Simulation summary

According to r²SCAN, an In atom (bonded to 5 O; 3.97 Å from the defect) at an O vacancy (charge 0; the missing O was bonded to 3 In and 2 Zn; nearest metals In at 1.5 Å, In at 2.3 Å, In at 2.4 Å, Zn at 2.4 Å and Zn at 2.5 Å) in a-InGaZnO (In:Ga:Zn = 4:1:1) (remark: such values missed their lab check, which had only other elements; a learned potential made the glass) has a quadrupole coupling C_Q of ¹¹⁵In of -159 MHz and a field-gradient asymmetry η of 0.79.